{"formula": "NbWSe2Te2", "sg": "No. 156", "xc": "DFT-LDA", "volume [Å³/atom]": 22.6}
{"formula": "ordered In0.5Ga0.5S", "case": "2D sheet", "xc": "DFT-LDA", "remark": "doubtful", "electron affinity [eV]": 4.52}
{"formula": "indium sulphide", "case": "2D sheet", "xc": "PBE+D3", "energy of formation [eV/atom]": -0.58}
{"formula": "CoPt2Ni", "sg": "No. 47", "xc": "EAM (force field)", "elastic Debye temperature [K]": 275.9}